{"formula": "α-Al2O3", "sg": "R-3c", "case": "Ga on Al's site next to interstitial H, charge 0, spin 1/2, about C3 symmetry, nucleus: Al with 6 O at 1.89 to 1.96 Å and 1 H at 1.96 Å, 1.96 Å from the atom with the most spin", "xc": "DD-PBE0 on HSE06 geometries", "remark": "this charge is never the stable one", "²⁷Al CQ [MHz]": 0.71, "Voronoi spin population of the atom [electrons]": 0.000}
{"formula": "wurtzite AlN", "sg": "P63mc", "case": "Ca on Al's site next to Zn on Al's site, charge 0, spin 1, about C1 symmetry, nucleus: Al with 4 N at 1.86 to 1.90 Å, 1.9 Å from the atom with the most spin, the higher in isotropic coupling's size of 2 such", "xc": "HSE06", "²⁷Al CQ [MHz]": 6.10, "ηQ": 0.71, "Voronoi spin population of the atom [electrons]": -0.004, "integrated s spin density inside the atomic PAW sphere [electrons]": -0.003, "p-orbital spin population in the atom's PAW sphere [electrons]": -0.006, "d-projected spin magnetization within the atom's PAW sphere [electrons]": 0.003}